HISS run on N on O's site near the interface of amorphous Al2O3 on bixbyite In2O3(001), 0.1 Å into the bixbyite In2O3 from interface 1 (remark: one site in one model; the same calculation in HSE06 missed its lab check) finished: ε(0/-1) relative to the valence band maximum of bixbyite In2O3 = 2.85 eV